Relaxed structures from a DFT study of interstitial O near the interface of amorphous ZrO2 on amorphous Al2O3

They can include metastable forms and reference structures, such as a clean host or a free molecule. Learned potentials proposed many of the starting structures, and made any amorphous part.

A periodic cell (Al104O317Zr80, charge +1, net moment 1 μB), relaxed in HSE06:
501
Lattice="11 11 0 -11 11 0 0 0 23.5601" pbc="T T T"
Al 3.284 7.126 0.09
Al 3.278 18.133 0.086
O 0.696 4.504 0.161
Zr 0.011 6.549 0.186
O 0.7 15.505 0.166
Zr 0.018 17.55 0.183
Zr 1.095 9.459 0.397
Zr -6.384 13.247 0.447
Zr 4.612 13.236 0.435
Zr 1.089 20.461 0.392
O -1.404 3.076 0.523
O -3.915 7.221 0.54
O 7.099 7.234 0.527
O -1.404 14.081 0.542
O 3.737 5.404 0.556
O -8.721 11.145 0.588
O 2.285 11.145 0.586
O 3.733 16.41 0.554
Zr -2.888 12.783 0.826
Zr 8.107 12.791 0.805
Zr -2.991 8.891 1.043
Zr 8.034 8.889 1.04
Zr -6.542 9.982 1.048
Zr 4.46 9.976 1.049
O -0.934 8.272 1.058
O -0.923 19.269 1.062
O 1.636 7.552 1.285
O 1.643 18.556 1.273
O -6.641 7.763 1.431
O 4.357 7.754 1.439
O -2.447 10.93 1.425
O 8.549 10.936 1.413
O -3.587 4.963 1.611
O -3.592 15.974 1.615
O 0.845 1.946 1.685
O -4.71 9.795 1.739
O 6.295 9.784 1.73
O 0.848 12.944 1.682
Zr -5.665 5.777 1.898
Zr 5.328 5.773 1.921
O -6.672 12.062 2.003
O 4.341 12.053 1.999
O -6.018 14.657 2.03
O 4.983 14.654 2.008
O -0.796 5.841 2.115
O -0.786 16.847 2.119
Zr -0.012 3.807 2.177
Zr -0.011 14.806 2.181
O 0.731 9.812 2.385
O 0.734 20.805 2.384
O -4.06 12.61 2.599
O 6.957 12.622 2.596
O 3.295 9.849 2.692
O -7.699 9.855 2.697
Zr -8.939 11.579 2.768
Zr 2.067 11.585 2.764
O 1.579 4.325 3.112
Zr -0.384 8.07 3.062
O -2.525 8.931 3.102
O 8.479 8.933 3.104
O 1.587 15.315 3.107
Zr -0.362 19.045 3.068
Zr 2.949 7.913 3.247
Zr 2.968 18.916 3.243
Zr -2.728 5.332 3.406
O 3.904 6.123 3.383
O -4.358 6.687 3.384
O 6.636 6.683 3.398
Zr -3.584 10.767 3.408
Zr 7.409 10.768 3.37
Zr -2.728 16.337 3.408
O 3.921 17.128 3.373
O -1.532 3.582 3.571
Zr -5.834 13.37 3.612
Zr 5.168 13.385 3.599
O -1.531 14.597 3.578
O 1.22 7.094 3.931
O 1.253 18.065 3.9
O -7.723 12.583 4.119
O 3.284 12.585 4.112
O -1.97 11.722 4.212
O -4.054 14.938 4.24
O 6.94 14.928 4.223
O 9.005 11.674 4.254
O -1.618 6.957 4.388
O -1.616 17.951 4.394
O -4.93 9.591 4.46
O 6.101 9.613 4.477
O -10.032 11.713 4.471
O 0.968 11.739 4.46
Zr 2.671 4.96 4.623
Zr 2.66 15.988 4.613
O -6.587 14.901 4.726
O 4.403 14.912 4.701
Zr -3.54 7.951 4.869
Zr 7.465 7.954 4.883
O -0.116 8.972 4.96
Zr -2.672 13.5 5.026
Zr 8.333 13.484 5.021
O -0.077 19.95 4.958
O -7.534 8.394 5.131
O 3.474 8.405 5.119
O -4.551 12.488 5.178
O 6.431 12.508 5.185
Zr -0.614 10.839 5.514
Zr 10.398 10.807 5.539
O 1.812 3.383 5.66
O -3.478 5.986 5.704
O -2.519 9.643 5.656
O 8.544 9.554 5.712
O 1.819 14.403 5.663
O -3.484 16.998 5.742
Zr -0.07 7.144 6.037
Zr -8.681 12.392 5.967
Zr 2.325 12.412 5.955
Zr -5.165 15.758 6.015
Zr 5.833 15.754 5.983
Zr -6.223 9.457 6.139
Zr 4.779 9.461 6.142
Zr -0.096 18.153 6.079
O 1.625 5.918 6.159
O 1.606 16.933 6.159
O -0.973 1.933 6.27
O -0.774 5.175 6.285
O -6.865 11.42 6.304
O 4.132 11.422 6.306
O -0.989 12.939 6.275
O -0.784 16.178 6.307
O 4.175 5.913 6.477
O 4.165 16.907 6.457
O -4.499 8.334 6.644
O -3.249 3.48 6.69
O 6.492 8.34 6.655
O -3.253 14.481 6.711
O -9.721 10.861 6.783
O 1.278 10.878 6.761
Zr 0.75 4.126 7.215
O -6.112 14.27 7.222
O 4.89 14.274 7.193
Zr 0.756 15.14 7.222
O 1.121 8.103 7.419
Zr 5.752 12.427 7.41
O 1.114 19.099 7.448
Zr -2.482 5.252 7.508
Zr -5.264 12.419 7.451
Zr -2.488 16.249 7.538
O -1.578 7.292 7.64
Zr -3.196 9.724 7.561
Zr 7.811 9.715 7.581
O -1.085 10.474 7.573
O 9.927 10.471 7.601
O 7.786 11.815 7.617
Zr 2.885 6.912 7.679
O -3.228 11.825 7.656
Zr 2.89 17.91 7.663
O -1.574 18.283 7.683
O 1.593 2.325 7.918
O -5.182 10.365 7.922
O 5.822 10.378 7.927
O 1.59 13.329 7.915
O -4.552 5.294 7.959
O -7.223 8.742 7.958
O 3.783 8.744 7.956
O -4.558 16.279 8.002
Zr -1.435 1.612 8.24
Zr -1.446 12.624 8.248
O -0.967 3.727 8.414
Zr 0.736 9.886 8.413
O -0.961 14.735 8.43
O 1.554 5.461 8.532
O 1.572 16.464 8.535
Zr 0.752 20.875 8.46
O -7.002 12.001 8.901
O 4.004 12.009 8.911
Zr 5.133 15.237 9.019
Zr -5.879 15.214 9.054
O 6.183 13.422 9.204
O -4.836 13.41 9.252
O 4.115 17.066 9.437
O 0.023 0.745 9.517
O -2.382 5.576 9.54
O 4.106 6.052 9.452
O -2.626 9.247 9.452
O 8.385 9.261 9.478
Zr -6.674 10.043 9.536
Zr 4.333 10.056 9.523
O 0.003 11.741 9.509
O -2.382 16.573 9.571
O 3.224 3.654 9.786
O -8.792 10.417 9.812
O 2.193 10.415 9.795
Zr -8.723 12.783 9.774
Zr 2.285 12.803 9.77
O 3.244 14.651 9.754
Zr -1.522 7.438 9.863
Zr -1.513 18.438 9.902
O 0.057 8.729 10.003
O 0.071 19.713 10.048
O -2.039 2.176 10.111
O -2.034 13.194 10.125
O 2.298 7.429 10.235
O -5.216 8.51 10.171
O 5.787 8.512 10.18
O 2.311 18.409 10.296
Zr 2.131 5.346 10.459
Zr 2.177 16.341 10.467
O 0.83 3.744 10.642
Zr -1.387 4.053 10.598
O 0.851 14.759 10.649
Zr -1.363 15.069 10.611
O -5.15 10.954 10.691
O 5.85 10.957 10.695
O -0.347 6.075 11.06
Zr -6.51 7.284 11.088
Zr 4.474 7.291 11.067
Zr -5.367 12.88 11.139
Zr 5.633 12.9 11.079
O -5.392 15.032 11.11
O 5.62 15.049 11.054
O -0.359 17.081 11.101
Zr -3.69 9.611 11.165
Zr 7.311 9.625 11.178
O 3.668 9.128 11.438
Zr -0.782 11.882 11.449
Zr -0.771 0.858 11.453
Zr 1.564 9.012 11.466
O -7.321 9.123 11.456
O -7.28 12.616 11.462
O 3.725 12.634 11.45
O -2.526 7.838 11.555
O -2.555 18.839 11.574
Zr 1.578 19.948 11.56
O 1.309 1.453 11.738
O 1.317 12.472 11.731
O -2.733 11.322 11.915
O 8.266 11.333 11.924
O -2.736 4.476 12.137
O -0.811 2.744 12.245
O 3.173 6.024 12.196
O -4.817 6.551 12.197
O 6.158 6.552 12.239
O -2.729 15.47 12.159
O 3.265 16.919 12.196
Al -4.462 4.819 12.28
O -0.003 10.145 12.266
O -0.798 13.754 12.256
Al -4.444 15.828 12.29
O -0.016 21.12 12.294
Al 0.888 3.198 12.363
Al 0.904 14.202 12.368
Al -0.261 6.295 12.825
Al -8.257 12.218 12.911
Al 2.757 12.253 12.905
O 6.511 13.131 12.898
Al -0.202 17.293 12.866
O 1.039 7.544 12.992
O -4.504 13.054 12.976
O 1.154 18.466 13.013
Al -3.423 7.335 13.071
O -3.997 9.075 13.125
Al -3.421 18.348 13.1
O 0.717 4.838 13.201
O 7.015 9.104 13.154
O 0.695 15.8 13.23
O -8.877 10.483 13.44
O 2.145 10.513 13.413
Al -2.848 12.29 13.515
Al 8.163 12.378 13.483
O 2.189 2.881 13.554
O 2.222 13.908 13.556
O -1.897 6.328 13.678
Al 2.517 6.766 13.72
O -1.871 17.325 13.695
O -6.73 11.608 13.791
O 4.278 11.686 13.808
O -1.134 11.753 13.841
O 9.863 11.773 13.842
Al 2.754 17.583 13.798
O -4.368 4.619 14.05
Al -2.581 4.564 14.131
O -7.446 8.183 14.146
Al -10.665 10.676 14.07
Al 0.352 10.676 14.053
Al -2.524 15.542 14.113
O -4.339 15.609 14.07
O 3.551 8.212 14.156
O -2.315 2.843 14.447
O 4.288 5.957 14.382
Al -7.396 10.009 14.442
Al 3.616 10.074 14.419
Al -5.308 12.361 14.409
Al 5.665 12.569 14.367
O -2.344 13.8 14.456
O 4.409 16.853 14.644
O -3.895 11.341 14.696
O 7.073 11.511 14.691
Al 1.573 4.103 14.835
O 4.156 4.726 14.754
Al -4.106 9.559 14.83
Al 6.924 9.756 14.793
O 6.789 7.298 14.877
O -4.209 7.37 14.901
Al 1.532 15.084 14.853
O 0.867 1.171 15.128
Al -0.747 2.127 15.099
Al 5.004 7.713 15.148
O 0.87 12.189 15.1
Al -0.76 13.108 15.095
O 1.973 5.893 15.233
Al -6.098 7.521 15.177
O 5.243 9.533 15.339
Al 5.413 15.605 15.316
O 1.975 16.82 15.256
O -5.797 9.473 15.425
O -0.151 9.63 15.388
O -0.186 20.634 15.402
O -0.133 3.843 15.479
O -0.169 14.826 15.488
Al -5.257 15.227 15.473
O 5.245 13.795 15.582
O -5.58 13.513 15.733
O 8.232 9.175 15.819
O -2.735 9.137 15.864
O -2.562 5.216 15.963
O -7.833 10.846 15.977
O 3.13 10.833 15.966
O -2.564 16.168 15.976
Al -2.767 7.277 16.082
Al -2.788 18.297 16.066
O 2.397 3.181 16.181
Al -8.794 12.338 16.242
Al 2.191 12.346 16.236
O 2.388 14.184 16.186
O -0.989 7.065 16.384
O -1.021 18.067 16.377
O -1.344 12.212 16.51
O 9.632 12.223 16.495
Al -0.749 5.176 16.611
Al -1.681 10.41 16.565
Al 9.327 10.42 16.55
Al -0.745 16.182 16.611
O 4.43 7.234 16.719
Al 0.072 8.454 16.683
Al 0.05 19.447 16.692
O -6.72 7.297 16.83
Al 2.243 6.226 16.998
Al 2.291 17.248 16.995
O -5.071 15.823 17.109
O 5.835 15.88 17.071
Al -6.672 10.257 17.248
O 1.652 7.906 17.35
Al 4.3 10.374 17.265
Al 5.52 13.408 17.362
O 1.616 18.908 17.352
Al -3.368 4.702 17.522
O 0.723 5.48 17.545
Al -5.413 13.247 17.539
O 7.255 13.871 17.538
O 0.721 16.496 17.542
O 5.346 11.724 17.597
Al -3.283 15.666 17.584
O -3.646 7.076 17.654
Al 8.506 12.664 17.744
O -3.704 13.822 17.666
O -3.621 18.115 17.657
O -0.625 9.695 17.815
O -2.957 10.987 17.832
O 8.011 10.983 17.79
O -5.61 11.577 17.812
Al -2.408 12.649 17.809
O -0.653 20.693 17.82
Al 5.636 7.579 17.95
O -8.478 12.531 17.946
O 2.48 12.527 17.947
Al 2.545 3.368 17.972
O 3.211 5.15 18.047
Al -5.4 7.534 17.967
Al 2.52 14.374 17.982
O -1.425 4.387 18.118
O 5.497 9.305 18.116
O -1.426 15.374 18.126
O 3.174 16.151 18.095
O -5.496 9.235 18.159
O -8.069 10.054 18.405
O 2.93 10.071 18.417
Al 4.909 4.944 18.647
O -6.578 14.13 18.608
O 4.393 14.144 18.597
Al 4.879 15.944 18.657
Al -4.241 10.307 18.823
Al 6.81 10.276 18.834
Al 2.103 8.645 18.906
Al 2.101 19.636 18.901
O 1.164 3.529 19.137
O 1.131 14.526 19.137
Al 0.137 5.021 19.224
Al 0.15 16.044 19.225
O -1.894 2.051 19.323
O -3.406 5.11 19.274
O 5.303 6.568 19.323
O -3.373 16.121 19.312
O -5.717 6.549 19.356
Al -0.338 10.358 19.439
O -1.806 13.044 19.386
Al -0.329 21.376 19.428
Al -3.022 6.976 19.458
Al -8.34 11.495 19.465
Al 2.63 11.505 19.48
Al -3.007 17.975 19.465
O -3.418 8.874 19.635
O 7.584 8.863 19.643
O -1.298 6.87 19.68
O -10.169 11.638 19.735
O -1.282 17.877 19.677
Al -2.217 3.829 19.782
O 0.815 11.626 19.755
Al -2.191 14.824 19.826
O 0.655 8.97 19.863
O 0.656 19.985 19.862
O 1.102 6.226 20.177
O 3.027 7.908 20.179
O 1.11 17.24 20.176
O 3.024 18.914 20.185
O -4.323 11.411 20.313
O 6.657 11.408 20.275
Al 0.967 2.305 20.403
Al 0.932 13.305 20.405
O -8.281 12.992 20.486
O 2.693 13.002 20.488
O -5.702 15.438 20.459
O 5.299 15.42 20.473
Al -0.02 7.534 20.625
O -1.576 10.753 20.598
O 9.421 10.78 20.574
Al -7.065 14.213 20.624
Al 3.927 14.206 20.613
Al -0.009 18.547 20.625
O -0.762 4.21 20.741
Al -2.756 12.247 20.735
Al 8.221 12.264 20.707
O -7.279 10.627 20.76
O 3.705 10.628 20.766
O -0.747 15.233 20.767
Al 2.667 6.303 21.029
O -3.209 14.008 21.046
O 7.79 14.021 21.043
Al 2.676 17.305 21.026
Al -5.299 6.081 21.178
Al 5.705 6.085 21.173
O -3.777 6.997 21.159
O -3.772 17.997 21.162
Al -3.793 8.742 21.348
O 2.941 4.521 21.368
Al 7.207 8.736 21.363
Al -7.065 8.874 21.398
Al 3.93 8.872 21.399
O 2.941 15.522 21.364
Al -5.76 11.278 21.464
Al 5.231 11.279 21.453
O -5.97 13.232 21.626
O 5.022 13.214 21.613
O -5.378 9.373 21.72
O 5.62 9.373 21.701
Al 6.343 14.455 21.843
O -6.701 6.945 21.944
O 4.301 6.943 21.938
Al -4.645 14.452 21.859
O 0.425 2.402 22.114
O 0.41 13.398 22.123
O 0.04 8.042 22.327
Al -1.51 10.61 22.347
Al 9.488 10.629 22.325
O 0.043 19.049 22.328
O -2.553 12.01 22.51
O 8.425 12.011 22.487
Al -0.68 3.843 22.565
O -4.615 5.068 22.578
O -2.656 9.289 22.594
O 8.356 9.296 22.584
Al -0.676 14.845 22.586
O -4.611 16.07 22.573
O 1.929 6.346 22.684
O 1.926 17.344 22.678
O -1.608 5.487 22.957
O -1.609 16.487 22.97
Al 2.463 4.544 23.14
O -7.912 8.926 23.058
O 3.092 8.918 23.062
O 0.025 10.931 23.096
Al 2.465 15.545 23.135
O 0.018 21.94 23.088
O 5.05 11.344 23.233
O -5.951 11.357 23.24
Al 1.242 1.537 23.514
O 2.742 2.774 23.461
Al -3.274 5.682 23.543
Al 1.242 12.534 23.512
O -4.443 13.697 23.522
O 6.546 13.694 23.508
O 2.741 13.773 23.455
Al -3.275 16.686 23.547

A periodic cell (Al104O317Zr80), relaxed in HSE06:
501
Lattice="11 11 0 -11 11 0 0 0 23.5601" pbc="T T T"
Al 3.295 7.125 0.078
Al 3.278 18.134 0.084
O 0.701 4.507 0.16
Zr 0.018 6.552 0.182
O 0.704 15.503 0.162
Zr 0.023 17.548 0.179
Zr 1.102 9.46 0.389
Zr 4.619 13.237 0.43
Zr -6.38 13.25 0.446
Zr 1.091 20.46 0.396
O -1.4 3.082 0.521
O -3.909 7.226 0.539
O 7.117 7.24 0.52
O -1.399 14.08 0.536
O 3.74 5.402 0.552
O -8.72 11.145 0.591
O 2.29 11.148 0.579
O 3.736 16.411 0.55
Zr -2.885 12.783 0.823
Zr 8.113 12.796 0.803
Zr -2.987 8.897 1.045
Zr 8.047 8.892 1.042
Zr -6.539 9.982 1.046
Zr 4.467 9.975 1.038
O -0.931 8.271 1.058
O -0.91 19.271 1.066
O 1.644 7.554 1.276
O 1.656 18.554 1.261
O -6.636 7.763 1.428
O 4.365 7.751 1.431
O -2.443 10.932 1.425
O 8.556 10.941 1.412
O -3.583 4.966 1.609
O -3.59 15.977 1.619
O 0.849 1.948 1.689
O -4.708 9.799 1.74
O 6.301 9.783 1.724
O 0.852 12.946 1.679
Zr -5.663 5.777 1.895
Zr 5.325 5.769 1.923
O -6.675 12.067 2.003
O 4.35 12.054 1.994
O -6.015 14.659 2.03
O 4.986 14.655 2.005
O -0.789 5.844 2.114
O -0.777 16.85 2.119
Zr -0.007 3.814 2.181
Zr -0.012 14.809 2.179
O 0.735 9.81 2.381
O 0.745 20.797 2.389
O -4.063 12.611 2.59
O 6.962 12.628 2.594
O -7.691 9.858 2.697
O 3.297 9.851 2.674
Zr -8.934 11.58 2.772
Zr 2.066 11.584 2.76
O 1.577 4.332 3.125
Zr -0.385 8.071 3.063
O -2.525 8.935 3.104
O 8.482 8.935 3.107
O 1.585 15.312 3.11
Zr -0.355 19.033 3.075
Zr 2.947 7.914 3.231
Zr 2.975 18.915 3.238
Zr -2.731 5.33 3.409
O 3.902 6.124 3.38
O -4.357 6.689 3.381
O 6.633 6.684 3.399
Zr -3.588 10.774 3.415
Zr 7.407 10.771 3.363
Zr -2.735 16.335 3.417
O 3.925 17.125 3.371
O -1.533 3.58 3.57
Zr -5.835 13.372 3.615
Zr 5.167 13.388 3.598
O -1.533 14.597 3.576
O 1.221 7.098 3.923
O 1.267 18.056 3.882
O -7.724 12.583 4.122
O 3.281 12.586 4.106
O -1.968 11.725 4.211
O -4.058 14.937 4.247
O 6.936 14.928 4.222
O 8.999 11.664 4.265
O -1.622 6.955 4.387
O -1.618 17.946 4.396
O -4.934 9.586 4.458
O 6.11 9.618 4.477
O -10.032 11.709 4.475
O 0.968 11.737 4.457
Zr 2.671 4.973 4.639
Zr 2.654 15.996 4.616
O -6.589 14.905 4.726
O 4.398 14.912 4.701
Zr -3.544 7.952 4.867
Zr 7.463 7.957 4.886
O -0.124 8.972 4.96
Zr -2.674 13.501 5.03
Zr 8.329 13.481 5.023
O -0.071 19.94 4.961
O -7.535 8.391 5.129
O 3.477 8.426 5.09
O -4.545 12.472 5.16
O 6.427 12.51 5.182
Zr -0.616 10.841 5.517
Zr 10.399 10.798 5.545
O 1.819 3.384 5.664
O -3.488 5.986 5.705
O 8.554 9.533 5.728
O -2.525 9.648 5.654
O 1.816 14.407 5.665
O -3.491 16.997 5.746
Zr -0.084 7.143 6.041
Zr -8.685 12.388 5.973
Zr 2.321 12.414 5.952
Zr -5.186 15.774 6.026
Zr 5.826 15.75 5.986
Zr -6.226 9.453 6.14
Zr 4.772 9.46 6.141
Zr -0.119 18.155 6.103
O 1.609 5.925 6.163
O 1.591 16.939 6.16
O -0.979 1.929 6.273
O -0.788 5.169 6.281
O -6.867 11.415 6.297
O 4.128 11.425 6.299
O -0.99 12.941 6.278
O -0.796 16.177 6.311
O 4.153 5.917 6.481
O 4.154 16.904 6.455
O -4.501 8.332 6.643
O -3.261 3.478 6.688
O 6.485 8.339 6.654
O -3.251 14.473 6.719
O -9.726 10.853 6.786
O 1.271 10.883 6.761
Zr 0.736 4.117 7.21
O -6.117 14.264 7.22
O 4.886 14.273 7.199
Zr 0.747 15.14 7.226
O 1.103 8.11 7.419
Zr 5.746 12.425 7.419
Zr -2.489 5.247 7.512
Zr -5.276 12.414 7.46
Zr -2.499 16.242 7.548
O 1.107 19.098 7.457
O -1.587 7.286 7.637
Zr -3.2 9.726 7.56
Zr 7.804 9.711 7.59
O -1.093 10.477 7.572
O 9.923 10.47 7.607
O 7.783 11.813 7.622
Zr 2.851 6.92 7.72
O -3.238 11.825 7.658
Zr 2.881 17.909 7.666
O -1.58 18.28 7.692
O 1.575 2.313 7.913
O 3.774 8.752 7.942
O -5.187 10.36 7.922
O 5.817 10.379 7.923
O 1.584 13.332 7.915
O -4.558 5.291 7.965
O -7.226 8.738 7.96
O -4.569 16.271 8.005
Zr -1.436 1.604 8.248
Zr -1.46 12.636 8.253
O -0.982 3.718 8.412
Zr 0.728 9.895 8.419
O -0.972 14.743 8.437
O 1.532 5.438 8.525
O 1.571 16.46 8.536
Zr 0.745 20.874 8.472
O -7.016 11.993 8.885
O 3.996 12.006 8.896
Zr 5.131 15.23 9.029
Zr -5.895 15.202 9.062
O 6.176 13.417 9.217
O -4.847 13.401 9.258
O 4.109 6.041 9.439
O -2.633 9.24 9.449
O 4.118 17.062 9.441
O 0.017 0.737 9.526
O -2.377 5.572 9.543
O 8.376 9.265 9.486
Zr -6.68 10.043 9.54
Zr 4.326 10.05 9.522
O -0.013 11.747 9.506
O -2.404 16.58 9.58
O 3.209 3.652 9.783
O -8.796 10.409 9.817
O 2.186 10.431 9.787
Zr -8.735 12.789 9.778
Zr 2.287 12.794 9.764
O 3.239 14.65 9.756
Zr -1.523 7.434 9.864
Zr -1.533 18.442 9.927
O 0.041 8.737 10.005
O -2.036 2.167 10.123
O 2.278 7.437 10.12
O -2.05 13.203 10.129
O 0.063 19.707 10.053
O -5.217 8.508 10.174
O 5.787 8.525 10.162
O 2.306 18.402 10.293
Zr 2.1 5.356 10.464
Zr 2.18 16.338 10.469
O 0.827 3.716 10.631
Zr -1.377 4.045 10.603
Zr -1.396 15.079 10.638
O -5.15 10.951 10.684
O 5.839 10.963 10.692
O 0.829 14.791 10.659
Zr 4.494 7.27 11.047
O -0.323 6.069 11.053
Zr -6.505 7.28 11.091
Zr 5.644 12.9 11.105
O -5.411 15.024 11.116
O 5.622 15.047 11.066
O -0.404 17.092 11.129
Zr -3.69 9.61 11.166
Zr 7.295 9.631 11.193
Zr -5.363 12.877 11.151
O 3.652 9.102 11.403
O -7.278 12.599 11.449
O 3.73 12.638 11.447
Zr -0.773 0.861 11.471
Zr 1.557 8.982 11.463
O -7.323 9.115 11.455
Zr -0.783 11.884 11.451
O -2.52 7.836 11.553
O -2.561 18.866 11.599
Zr 1.573 19.941 11.567
O 1.314 1.441 11.735
O 1.316 12.493 11.717
O -2.738 11.324 11.915
O 8.263 11.328 11.941
O -2.727 4.468 12.133
O 3.145 6.066 12.121
O -4.806 6.553 12.196
O 6.168 6.553 12.2
O -2.77 15.463 12.183
O 3.263 16.919 12.198
O -0.797 2.75 12.256
Al -4.449 4.822 12.283
O 0.004 10.152 12.256
O -0.808 13.757 12.26
Al -4.495 15.821 12.329
O -0.011 21.117 12.299
Al 0.908 3.189 12.37
Al 0.893 14.214 12.368
Al -0.215 6.286 12.827
Al -8.247 12.205 12.909
Al 2.755 12.265 12.9
O 6.521 13.122 12.922
Al -0.227 17.296 12.89
O 1.073 7.544 12.963
O -4.501 13.063 12.979
O 1.147 18.462 13.019
Al -3.406 7.331 13.076
O -3.983 9.074 13.125
Al -3.454 18.354 13.113
O 0.792 4.841 13.16
O 6.957 9.107 13.158
O 0.678 15.805 13.245
O -8.868 10.475 13.444
O 2.135 10.551 13.407
Al -2.849 12.301 13.519
Al 8.163 12.353 13.517
O 2.2 2.846 13.56
O 2.218 13.918 13.55
O -1.863 6.315 13.665
Al 2.595 6.763 13.735
O -1.904 17.333 13.71
O -6.712 11.594 13.777
O 4.285 11.684 13.801
O -1.135 11.759 13.837
O 9.879 11.776 13.841
Al 2.757 17.583 13.801
O -4.348 4.623 14.05
Al -2.559 4.558 14.134
O -7.439 8.179 14.142
O 3.522 8.291 14.136
Al -10.655 10.673 14.079
Al 0.356 10.69 14.052
Al -2.584 15.546 14.145
O -4.391 15.609 14.104
O 4.265 6.063 14.334
Al -7.38 10.005 14.441
Al 3.594 10.091 14.425
Al -5.313 12.381 14.417
Al 5.669 12.551 14.386
O -2.305 2.835 14.458
O -2.346 13.806 14.463
O 4.419 16.851 14.638
O -3.898 11.353 14.698
O 7.061 11.471 14.705
Al 1.691 4.144 14.829
O 3.984 4.739 14.81
Al -4.097 9.572 14.825
Al 6.872 9.7 14.829
O 6.757 7.33 14.895
O -4.189 7.356 14.894
Al 1.525 15.087 14.857
O 0.874 1.149 15.146
Al -0.715 2.142 15.098
O 0.862 12.208 15.103
Al -0.765 13.118 15.098
O 1.894 5.97 15.239
Al -6.084 7.519 15.171
Al 4.899 7.615 15.155
Al 5.428 15.608 15.311
O 1.98 16.823 15.257
O -0.087 3.86 15.441
O -5.783 9.461 15.415
O 5.197 9.513 15.432
O -0.147 9.639 15.386
Al -5.466 15.278 15.433
O -0.19 20.622 15.396
O -0.167 14.827 15.504
O 5.255 13.801 15.578
O -5.622 13.521 15.733
O 8.23 9.17 15.826
O -2.728 9.141 15.856
O -2.538 5.216 15.958
O -7.814 10.849 15.976
O 3.114 10.857 15.961
O -2.564 16.179 15.982
Al -2.753 7.279 16.083
Al -2.803 18.293 16.069
O 2.394 3.165 16.2
Al 2.187 12.358 16.238
O 2.394 14.196 16.184
Al -8.786 12.337 16.25
O -0.98 7.071 16.385
O -1.029 18.068 16.39
Al 9.325 10.421 16.54
O -1.347 12.211 16.507
O 9.634 12.226 16.486
Al -0.699 5.183 16.591
Al -1.67 10.409 16.562
Al -0.752 16.182 16.619
Al 0.088 8.454 16.677
Al 0.045 19.444 16.693
O 4.341 7.248 16.785
O -6.707 7.297 16.824
Al 2.3 6.255 16.987
Al 2.289 17.246 16.997
O -5.101 15.812 17.095
O 5.854 15.887 17.065
Al 4.342 10.339 17.202
Al -6.671 10.268 17.259
O 1.652 7.92 17.361
Al 5.527 13.405 17.354
O 1.616 18.908 17.351
Al -3.343 4.7 17.512
O 0.759 5.487 17.549
Al -5.421 13.259 17.523
O 7.264 13.872 17.535
O 0.722 16.495 17.544
O 5.346 11.722 17.551
Al -3.319 15.644 17.553
O -3.638 7.091 17.651
Al 8.515 12.665 17.739
O -3.709 13.813 17.661
O -3.646 18.123 17.658
O -0.615 9.697 17.814
O -2.953 10.979 17.83
O 8.023 10.984 17.797
O -5.602 11.584 17.815
Al -2.414 12.643 17.804
O -0.648 20.7 17.814
O 2.471 12.544 17.948
Al 2.548 3.372 17.977
Al -5.392 7.54 17.962
Al 5.609 7.58 17.961
O -8.466 12.525 17.957
Al 2.521 14.383 17.981
O -1.398 4.394 18.109
O 3.211 5.143 18.076
O 5.517 9.305 18.147
O -1.424 15.363 18.125
O 3.182 16.156 18.095
O -5.5 9.241 18.16
O -8.071 10.052 18.408
O 2.967 10.074 18.396
Al 4.913 4.94 18.648
O -6.574 14.122 18.629
O 4.405 14.147 18.592
Al 4.893 15.947 18.646
Al -4.243 10.313 18.82
Al 6.839 10.258 18.847
Al 2.124 8.661 18.898
Al 2.098 19.634 18.9
O 1.168 3.518 19.144
O 1.139 14.534 19.147
Al 0.162 5.019 19.211
Al 0.141 16.042 19.227
O -1.885 2.057 19.319
O -3.386 5.117 19.262
O 5.305 6.562 19.337
O -3.383 16.113 19.284
O -5.708 6.552 19.352
Al -0.324 10.36 19.436
O -1.808 13.038 19.38
Al -0.328 21.376 19.424
Al -3.017 6.987 19.454
Al -8.336 11.494 19.471
Al 2.655 11.504 19.458
Al -3.01 17.962 19.451
O -3.427 8.88 19.637
O -1.298 6.903 19.689
O 7.623 8.859 19.657
O -10.164 11.632 19.741
O -1.281 17.857 19.667
Al -2.199 3.837 19.775
O 0.835 11.623 19.752
Al -2.196 14.822 19.808
O 0.677 8.98 19.865
O 0.649 19.979 19.858
O 1.102 6.226 20.183
O 3.037 7.908 20.175
O 1.111 17.237 20.175
O 3.025 18.914 20.183
O -4.318 11.41 20.317
O 6.669 11.411 20.271
Al 0.972 2.299 20.41
Al 0.955 13.297 20.4
O -8.279 12.984 20.503
O 2.715 12.997 20.48
O -5.69 15.433 20.47
O 5.314 15.423 20.466
Al -0.006 7.545 20.622
O -1.565 10.754 20.595
O 9.428 10.79 20.573
Al -7.058 14.207 20.614
Al 3.943 14.208 20.602
Al -0.014 18.539 20.619
O -0.751 4.217 20.742
Al -2.751 12.249 20.731
Al 8.23 12.272 20.703
O -7.269 10.623 20.759
O 3.718 10.626 20.761
O -0.759 15.237 20.764
Al 2.674 6.301 21.019
O -3.207 14.009 21.04
O 7.804 14.031 21.041
Al 2.678 17.303 21.02
Al -5.294 6.084 21.175
Al 5.71 6.081 21.174
O -3.773 6.998 21.158
O -3.763 17.985 21.158
Al -3.79 8.744 21.35
O 2.949 4.519 21.363
Al 7.222 8.722 21.369
Al -7.059 8.871 21.398
Al 3.942 8.872 21.392
Al 5.243 11.278 21.446
O 2.955 15.521 21.359
Al -5.754 11.28 21.467
O -5.967 13.228 21.627
O 5.036 13.218 21.607
O -5.374 9.373 21.732
O 5.635 9.368 21.697
Al 6.354 14.46 21.839
O -6.697 6.947 21.94
O 4.308 6.944 21.939
Al -4.644 14.455 21.854
O 0.425 2.401 22.118
O 0.421 13.4 22.115
O 0.055 8.053 22.329
Al -1.503 10.611 22.343
Al 9.492 10.634 22.323
O 0.038 19.04 22.322
O -2.547 12.01 22.507
O 8.428 12.016 22.485
Al -0.676 3.848 22.563
O -4.612 5.072 22.579
O -2.65 9.291 22.594
O 8.368 9.297 22.586
Al -0.675 14.845 22.576
O -4.608 16.07 22.581
O 1.936 6.345 22.677
O 1.931 17.34 22.671
O -1.603 5.492 22.958
O -1.604 16.486 22.973
Al 2.468 4.544 23.133
O -7.91 8.927 23.056
O 3.103 8.921 23.057
O 0.028 10.936 23.097
Al 2.471 15.545 23.129
O 0.021 21.938 23.09
O 5.059 11.346 23.225
O -5.948 11.36 23.242
Al 1.246 1.54 23.518
O 2.745 2.775 23.463
Al -3.27 5.688 23.542
Al 1.246 12.536 23.508
O -4.439 13.698 23.519
O 6.553 13.699 23.506
O 2.747 13.774 23.451
Al -3.27 16.685 23.55
